Calculated properties

P at the symmetric [1-210] tilt grain boundary with (20-21) boundary plane in hcp Ru, solute concentration at the boundary of 1 atom/0.72 nm²
functional: RPBE
remark: the same calculation in r2SCAN missed its lab check
segregation energy from a substitutional site in bulk Ru (negative if bound) (most stable site): -1.29 eV